Computed values

cubic RuTe2, ε_biax = +1% in the (001) plane by PBE -> theoretical density 8.619 g/cm3, average nearest-neighbor distance 2.679 angstrom, shortest Ru nearest-neighbour distance 2.679 angstrom, longest Ru–neighbour distance in the first coordination sphere 2.697 angstrom, relative change in the (001) interplanar spacing -0.372 %; vs measured: unstrained RuTe2 (pyrite, Pa-3): density 9.066 g/cm³
zinc-blende GaAs (space group F-43m) by PBE -> theoretical density 5.005 g/cm3, average nearest-neighbor distance 2.498 angstrom, a-axis length 5.769 angstrom, d_min(Ga–any atom) 2.498 angstrom; vs measured: density 5.34 g/cm³ (single crystal), a = 5.65 Å (unstrained)
Zn3S2Te (space group P3m1) by PBE -> theoretical density 4.642 g/cm3, average nearest-neighbor distance 2.401 angstrom, a-axis length 4.027 angstrom, cell length c 9.880 angstrom, Zn-site bond length averaged over the 4 nearest neighbours 2.472 angstrom
Sr2NaAsCl2 (space group P-6m2) by PBEsol -> theoretical density 3.297 g/cm3, average nearest-neighbor distance 3.007 angstrom, a-axis length 4.243 angstrom, cell length c 11.11 angstrom, Na-site bond length averaged over the 6 nearest neighbours 3.007 angstrom
CeO (space group R3m) by PBE (remark: not the ground state) -> theoretical density 6.226 g/cm3, average nearest-neighbor distance 2.367 angstrom, a-axis length 3.882 angstrom, cell length c 19.14 angstrom, Ce-site bond length averaged over the 4 nearest neighbours 2.383 angstrom; vs measured: CeO (Fm-3m): density 7.9 g/cm³
PbBr2 (space group P42/mnm) by r2SCAN -> theoretical density 5.264 g/cm3, average nearest-neighbor distance 3.030 angstrom, a-axis length 7.115 angstrom, cell length c 4.574 angstrom, Br-site bond length averaged over the 2 nearest neighbours 3.035 angstrom; vs measured: PbBr2 (Pnma): density 6.66 g/cm³ (298 K)
MgCd2S2Se (space group P3m1) by PBE -> theoretical density 4.125 g/cm3, average nearest-neighbor distance 2.557 angstrom, a-axis length 4.202 angstrom, cell length c 10.33 angstrom, Mg-site bond length averaged over the 4 nearest neighbours 2.541 angstrom
B2 HgLi, under uniaxial strain of -0.75% in the [110] direction by PBEsol -> theoretical density 9.837 g/cm3, average nearest-neighbor distance 2.832 angstrom, shortest Li nearest-neighbour distance 2.832 angstrom, longest Li–neighbour distance in the first coordination sphere 2.836 angstrom, mean transverse strain ε_trans 0.321 %
Pb2CGe (space group P3m1) by rev-vdW-DF2 -> theoretical density 8.594 g/cm3, average nearest-neighbor distance 2.580 angstrom, a-axis length 3.624 angstrom, cell length c 25.44 angstrom, average Pb-site bond length (first coordination sphere) 2.834 angstrom
ordered Ta0.75Nb0.25Co2 (space group R3m), magnetic moments reversed on every other (11-20) plane by PBEsol -> theoretical density 12.58 g/cm3, average nearest-neighbor distance 2.473 angstrom
BiAu2AsO8 (space group C2) by PBE -> theoretical density 6.415 g/cm3, average nearest-neighbor distance 1.923 angstrom, a-axis length 8.462 angstrom, b-axis length 7.303 angstrom, cell length c 6.773 angstrom, β (conventional cell) 94.67 °
ReWS4 (space group R3m) by PBE+D3(BJ) -> theoretical density 7.986 g/cm3, average nearest-neighbor distance 2.401 angstrom, a-axis length 3.164 angstrom, cell length c 35.85 angstrom, Re-site bond length averaged over the 6 nearest neighbours 2.393 angstrom
NaBiS2 (space group C2/m) by PBE -> theoretical density 5.035 g/cm3, average nearest-neighbor distance 2.877 angstrom
rock-salt HfC (space group Fm-3m), -1% uniaxial strain along [001] by PBE -> theoretical density 12.61 g/cm3, average nearest-neighbor distance 2.305 angstrom, shortest C nearest-neighbour distance 2.305 angstrom, longest C–neighbour distance in the first coordination sphere 2.333 angstrom, mean transverse strain ε_trans 0.176 %; vs measured: unstrained HfC (cubic, Fm-3m): density 12.3 g/cm³ (293 K)
LaZn (space group Pm-3m) by PBEsol -> theoretical density 6.763 g/cm3, average nearest-neighbor distance 3.194 angstrom, a-axis length 3.688 angstrom, La-site bond length averaged over the 8 nearest neighbours 3.194 angstrom; vs measured: a = 3.75 Å (B2 (CsCl type))
ordered In0.5Ga0.25Al0.25Sb (space group Fmm2) by PBE -> theoretical density 5.085 g/cm3, average nearest-neighbor distance 2.740 angstrom, a-axis length 9.101 angstrom, b-axis length 18.20 angstrom, cell length c 12.83 angstrom